Simulation summary

Compound	Space group	System	Theory	Result
Ti3Cu2Au	P4mm, no. 99	Au-197 Moessbauer spectrometry	r2SCAN	quadrupole splitting (Au) -1.02 mm/s; field gradient Vzz (Au) -9.64 ×10²¹ V/m²; field gradient's asymmetry (Au) 0.00
Li3Ca2IrO6	C2/m, no. 12	Ir-193 Moessbauer spectrometry	r2SCAN	quadrupole splitting (Ir) 3.07 mm/s; field gradient Vzz (Ir) 19.8 ×10²¹ V/m²; field gradient's asymmetry (Ir) 0.23
Ba2PtIrN2	Pmmm	193Ir Mössbauer spectrum	r2SCAN	quadrupole splitting (Ir) -8.53 mm/s; field gradient Vzz (Ir) -55.3 ×10²¹ V/m²; field gradient's asymmetry (Ir) 0.08
Ba3Pt7Au2	R-3m, no. 166	Au-197 Moessbauer spectrometry	r2SCAN	quadrupole splitting (Au) -2.99 mm/s; field gradient Vzz (Au) -28.2 ×10²¹ V/m²; field gradient's asymmetry (Au) 0.00